First-principles data

Within r²SCAN+rVV10 on r²SCAN geometries, an interstitial Mo atom in a-SiO2 with an OH:Si ratio of 1:6 (total charge +2, E_F halfway between the band edges, sample mean over cells with the metal at each cell's lowest-energy site) (remark: not checked against measurements; the glass is a bond-switching model; the glass settled further in some cells) is found to have a solution energy (against bulk Mo) of 4.05 eV and a solution energy (against a free Mo atom) of -1.94 eV.